DFT results

MACE-MPA-0 (machine-learned potential) gives triclinic hafnium titanium nitride HfTi5N6 (space group P-1, triclinic) (-1.2% equibiaxial strain in (100)) an E(ε) − E(0) of 5.418 meV per atom and a ⟨σ∥⟩ (tension positive) of -7.480 GPa.
PET-OMAD-S+D3(BJ) (machine-learned potential) gives orthorhombic Si2GeO6 (space group C222, orthorhombic) (under biaxial strain of +2% in the (001) plane, other dimensions fixed) an E(ε) − E(0) of 8.563 meV per atom and a ⟨σ∥⟩ (tension positive) of 4.612 GPa.
B3LYP gives hexagonal ordered Sn0.5Si0.5C (space group P6_3mc, hexagonal) (uniaxial strain ∥ [0001]: -1.5%, transverse dimensions constant) (remark: doubtful: it includes the strain energy of another functional's geometry) an E(ε) − E(0) of 4.922 meV per atom.
SevenNet-0 (machine-learned potential) predicts that V6SnGe (space group Pm-3) (-1.5% biaxial strain in the (001) plane) has an E(ε) − E(0) of 4.049 meV per atom and a ⟨σ∥⟩ (tension positive) of -3.217 GPa.